At the G₀W₀@r2SCAN level, TeSO4 [Cc] shows a calculated excess of the least direct gap over the band gap by G0W0, before the exciton of 0.34 eV. At the G₀W₀@r2SCAN level, Ca<sub>2</sub>PO<sub>3</sub>N [#62] shows a calculated excess of the least direct gap over the band gap by G0W0, before the exciton of 0.00 eV. At the G₀W₀@r2SCAN level, RbNaSe2O7 [P-1] shows a calculated excess of the least direct gap over the band gap by G0W0, before the exciton of 0.05 eV. According to G₀W₀@r2SCAN, CaPr<sub>2</sub>Te<sub>4</sub> [#122] (remark: 4f levels left out) has a calculated excess of the least direct gap over the band gap by G0W0, before the exciton of 0.03 eV.